| crystal | space group | theory | bulk modulus [GPa] |
|---|---|---|---|
| LaBiTe | P4/nmm | PET-OMat-S (machine-learned potential) | 49 |